Computed values

| Compound | Space group | System | Functional | Remark | Result |
|---|---|---|---|---|---|
| SrCaZnN2 | I4mm | - | SevenNet-0 (machine-learned potential) | - | shear modulus (Hill average) 30.65 GPa; Young's modulus (Hill average) 79.08 GPa; elastic constant C11 100.5 GPa; elastic constant C12 31.88 GPa; elastic constant C13 37.39 GPa; elastic constant C33 167.9 GPa |
| InCrBF6 | P1 | - | optB88-vdW | - | largest spin moment on one atom 3.566 μB |
| SrLaCo | Cmcm | (001) surface, 5.9 Å film | hybrid DFT (HSE06) | - | work function 2.38 eV |
| Y2Ir3GaSi4 | P-4m2 | neutral Vac_Si defect (site 3 of 3), 30-atom supercell, referenced to the pure elements | DFT (r2SCAN) | doubtful: a label or description may not fit the structure that was computed | defect formation energy 1.17 eV |
| Pd3Au3Ga2 | P-62m | - | DFT (PBEsol) | - | energy of formation -0.38 eV/atom |
| Zr2TaNbTe8 | P-3m1 | - | r2SCAN+SOC | - | density of states within about 0.4 eV of the Fermi level 0.477 states/eV per atom |
| ZB indium monophosphide | - | (110) surface plane, 6.2 Å thick film | hybrid DFT (HSE06) | - | mean distance to the nearest neighbour 2.530 Å; distance between the film's outermost nuclei 4.593 Å; shortest distance between two atoms 2.511 Å |
| Li3BaTa4O12 | Im-3 | neutral Li vacancy, 40-atom cell | hybrid DFT (HSE06) | doubtful: the average over energy may be far from the value at the Fermi level itself, and can even change the other way | density of states within about 0.4 eV of the Fermi level 0.097 states/eV per atom |
| WAl5 | C2/c | Ta substituting for W, 1 in 6 | DFT (r2SCAN) | - | substitution energy -0.42 eV |
| In5Ga3Te4Se4 | P3m1 | I_Se defect (site 2 of 4), on 1 of 12 sublattice sites | r2SCAN+D3(BJ) | - | substitution energy 0.85 eV |
| HfTiAl4 | F-43m | neutral Vac_Ti defect, 48-atom simulation cell | hybrid DFT (HSE06) | - | density of states within about 0.4 eV of the Fermi level 0.278 states/eV per atom |
| V2HfTa2C5 | R3m | Si_C defect (next to 3 Hf and 3 Ta), on 1 of 20 sublattice sites | HISS | - | density of states within about 0.4 eV of the Fermi level 0.203 states/eV per atom |
| Hf4Co7Ge6 | Im-3m | Sc_Hf defect, on 1 of 8 sublattice sites | HISS | - | density of states within about 0.4 eV of the Fermi level 0.405 states/eV per atom |
| TaSn2Pt2Se10 | P-3m1 | - | r2SCAN+D3(BJ) | - | lattice constant a 3.719 Å; lattice constant c 29.36 Å |
| MnCo5 | P4/mmm | (110) surface plane, 6.9 Å thick film | HSE03 | - | work function 4.07 eV |
| HfTiSe4 | Imma | neutral Se_i defect, 24-atom supercell, referenced to the pure elements | DFT (r2SCAN) | doubtful | defect formation energy 3.29 eV |
| Cs2TcBr4I2 | I4/mmm | (100) surface plane, 7.8 Å thick film | PET-OMAD-S (machine-learned potential) | - | surface energy 0.10 J/m2 |
| Hf3CuZn8 | Cm | neutral N_i defect, 36-atom simulation cell | hybrid DFT (HSE06) | - | density of states within about 0.4 eV of the Fermi level 0.403 states/eV per atom |
| HfZr3P4 | P3m1 | neutral Vac_Zr defect (site 3 of 3), 32-atom supercell, referenced to the pure elements | DFT (PBEsol) | - | defect formation energy 4.39 eV |
| Pb4CdSTe4 | C2/m | - | hybrid DFT (HSE06) | doubtful: the k-points may have missed a band edge, or a crossing of bands | calculated widest gap near the Fermi level 0.974 eV; calculated gap between filled and empty levels 0.974 eV |
| GaSnBi | - | (110) film, about 12 Å thick, with In for the outermost Ga | DFT (PBEsol) | - | density of states within about 0.2 eV of the Fermi level 0.486 states/eV per atom |
| Ba3Pt4Sn4 | I-43m | Sb_Sn defect, doped with 12.5% antimony | DFT (PBEsol) | - | lattice constant a 8.381 Å; mean distance from the doped site to its 4 nearest neighbours 2.674 Å; change in volume per atom 0.021 % |
| Zr2GaC | R3m | Li_Ga defect, on 1 of 7 sublattice sites | vdW-DF2 | - | density of states within about 0.4 eV of the Fermi level 0.521 states/eV per atom |
| perovskite calcium hafnium sulfide | - | (100) surface plane, 7.0 Å thick film | DFT (PBEsol) | - | surface energy 0.71 J/m2 |
| NbW3Se8 | Imm2 | - | DFT (r2SCAN) | - | density of states within about 0.4 eV of the Fermi level 0.266 states/eV per atom |
| Co3PdNi2 | P-6m2 | (11-20) surface, 3.8 Å film | PBEsol+DMFT | - | largest lasting moment of a d shell in the paramagnet 1.868 μB; largest instantaneous moment of a d shell 1.969 μB |
| Cd2Hg2S3Se | Pm | I substituting for Se, 1 in 4 | hybrid DFT (HSE06) | doubtful | substitution energy 0.76 eV |
| CdHg5Se2Te4 | Cm | neutral Te_Hg defect (site 3 of 5), 36-atom simulation cell | hybrid DFT (HSE06) | - | calculated widest gap near the Fermi level 0.267 eV; calculated gap between filled and empty levels 0.267 eV |
| ZrTi4 | I4/m | (100) surface plane, 13.1 Å thick film | optB88-vdW | doubtful: it includes the strain energy of another functional's geometry | surface energy 1.92 J/m2 |
| B₂Rh₅Sc₂Zn | P4/mbm, No. 127 | neutral boron-on-zinc antisite defect, supercell size: 40 atoms | hybrid DFT (HSE06) | - | density of states within about 0.4 eV of the Fermi level 0.273 states/eV per atom |
| Zr2TiIr2In3 | Amm2 | (010) surface plane, 12.9 Å thick film | HISS | doubtful: it includes the strain energy of another functional's geometry | surface energy 2.06 J/m2 |
| Ti2Co3Al3 | P4mm | neutral Vac_Al defect (12-fold site), 32-atom simulation cell | DFT (r2SCAN) | - | density of states within about 0.4 eV of the Fermi level 0.633 states/eV per atom |